* diamond cubic Si, Sn_Si-Cu_i pair, defect charge 0, electron spin 1/2, point symmetry close to C_2v: DFT-HSE06 (remark: probably depends on the cell's size) net spin on all the Cu atoms 0.10 electrons, net spin on all the Si atoms 0.89 electrons, net spin on all the Sn atoms 0.01 electrons
* cubic Y2O3, Cu_Y defect, q = +1, S = 1/2, 6-fold coordinated Y site with a mean O–Y distance of 2.28 Å, approximate C1 symmetry: DD-PBE0 on HSE06 geometries net spin on all the Cu atoms 0.00 electrons, net spin on all the O atoms 1.03 electrons, net spin on all the Y atoms -0.02 electrons